| Compound | Case | Method | Remark | Result |
|---|---|---|---|---|
| rhombohedral LiPb(11-20)/orthorhombic K2PtS2(011) junction | - | r²SCAN+rVV10 | this method failed a lab check: work of separation | work of separation 0.48 J/m² |
| ScGa3/AlGaN2(0001) interface | - | r2SCAN | - | interface energy 0.50 J/m² |
| crystalline Ru3Re electrode on a-Al2O3 | - | r²SCAN with HSE06 band edges | a learned potential made the glass; doubtful | hole barrier 3.794 eV |
| NiSi0.5Ge0.5(010)//Si0.5Ge0.5(001) interface, S on Ge/Si site | 1.62×10¹⁴ atoms/cm² | r2SCAN | a lone dopant may differ; an idealized interface; this method failed its lab check | energy relative to the main interface site (in place of Si, in the first atomic layer of NiSi0.5Ge0.5) 0.12 eV; energy relative to the main interface site (in place of Si, in the second atomic layer of NiSi0.5Ge0.5) 0.44 eV; energy relative to the main interface site (in place of Ge, in the second atomic layer of NiSi0.5Ge0.5) 0.00 eV; energy relative to the main interface site (in place of Ge, in the interior of NiSi0.5Ge0.5) 0.66 eV |